LiGa5 [P6/mmm], (20-21) surface / r2SCAN+rVV10 (remark: perhaps lowered by a distortion) / surface energy: 0.23 J/m²
Zr₂VAl₃ [P6₃/mmc] / r2SCAN / magnetic moment: 0.34 μB per atom
GdPd₂In [Fm3̄m] / r2SCAN / magnetisation: 0.00 T / size of the spin polarisation at Fermi level: 0.00 % / lead of parallel spins over the best other order: -5 meV per magnetic atom
ordered MgSe₀.₇₅S₀.₂₅ [R3m], Co-on-Mg substitution (CoMg) / the study of a defect in HSE06 (with r2SCAN+rVV10's lattice and size correction) / defect's acceptor level by HSE06, above the valence-band top: 3.40 eV / defect's deepest level by HSE06, from the nearer band edge: 0.28 eV
Nb₆Pd₇Al₁₆ [Fm3̄m] / r2SCAN+rVV10 / calculated band gap: 0.00 eV
Sr₂Rh₂Zn [Immm] / r2SCAN / calculated band gap: 0.00 eV
Zr₇Co₃ [P6₃mc], (213̄0) surface plane, no spin / r2SCAN / surface energy: 1.84 J/m²
Ag₈Cd₁₅Ga₈GeS₃₂ [P1], (111̄) surface plane / r2SCAN / surface energy: 0.37 J/m²
NiSnF₄ [P1̄] / HSE06 / volume: 14.0 Å³ per atom
Zr₅N₆ [C2/m], (131) surface plane / LDA / work function: 3.08 eV
Fe₅Pd₇ [P4/mmm] / r2SCAN / magnetic moment: 1.53 μB per atom
CdGa4P4S [R3m] / HSE06+D3 / formation energy: -0.53 eV per atom
Ga₄GeSb₂Te [I4̄2m] / r2SCAN+rVV10 / volume: 27.4 Å³ per atom
Mg2RhCu3 [R-3m], (10-14) surface / r2SCAN / surface energy: 1.48 J/m²
Mg₂InSbN₄ [Pmn2₁], (230) surface plane / r2SCAN+rVV10 / surface energy: 1.60 J/m²
Ni₅O₆ [C2/m] / r2SCAN+U / formation energy: -1.08 eV per atom